At the GGA-PBEsol level, Ga2Si2O7 (space group P2_1/c) shows a mean atomic volume of 11.0 Å3/atom.
At the r2SCAN+D3(BJ) level, CdGaSbTe(11-20) (space group R3m) (6.6 Å film) shows an IP of 5.16 eV.